PBE gives the $\mathrm{O_{i}}$[0] defect in ilmenite-type MnSnO$_{3}$ (periodic cell with 40 atoms) a maximum atomic displacement in the host lattice of 0.795 angstrom.
r2SCAN predicts that the $\mathrm{P_{C}}$ defect in Si$_{3}$C (P3m1) (1 in every 9 substituted) has a density of electronic states g(E) within roughly 0.4 eV on either side of the Fermi level of 0.203 states/eV per atom.
r²SCAN+rVV10 predicts that AlNbN$_{2}$ (R-3m) (remark: doubtful) has a Fermi-surface average of v$_{F}$ of 4.924 10⁵ m/s.
PBE gives the (11-20) surface of CoAg (P-6m2) (6.8 Å film) (remark: doubtful) a density of electronic states g(E) within roughly 0.2 eV on either side of the Fermi level of 1.103 states/eV per atom.
LDA gives Sn$_{3}$Ge$_{5}$ (P-43m) a calculated bandgap energy of 0.00 eV.
PBEsol predicts that the $\mathrm{V_{Zn}}$[0] defect in ZnSb$_{2}$O$_{6}$ (P4$_{2}$/mnm) (periodic cell with 36 atoms) (remark: doubtful: the moment doesn't fit the electron count, so bands are partly filled on this k-mesh) has a total spin magnetic moment of the cell of 1.492 μ_B and a maximum local spin moment of 0.189 μ_B.
HSE06 gives the (11-20) surface of SrMgSeTe (R3m) (6.5 Å film) an E$_{vac}$ − E$_{VBM}$ of 4.79 eV.
LDA gives the (110) surface of FeNiB (Fmmm) (3.6 Å film) a magnetic moment of 0.75 μB/atom.
PBEsol+D3(BJ) predicts that a neutral Ga vacancy in β-GaSe (P63/mmc) (32-atom cell, Se-rich) (remark: doubtful: it includes the strain energy of another functional's geometry) has a defect formation enthalpy ΔH$_{f}$ of 1.55 eV.
PBE gives the $\mathrm{V_{As}}$[0] defect (site 4 of 4) in In$_{3}$As$_{2}$Sb (Pm) (periodic cell with 24 atoms) a calculated HOMO-LUMO energy gap ΔE$_{HL}$ of 0.000 eV.
MACE-MPA-0 (machine-learned potential) gives SiGe$_{3}$N$_{4}$O$_{2}$ (P1) an average volume per atom of 13.7 Å3/atom.
PBE+D3(BJ) gives a two-dimensional crystal of Ti$_{2}$N$_{2}$FBr (Pmm2) (1 ML) a cleaving energy of 0.33 J/m2.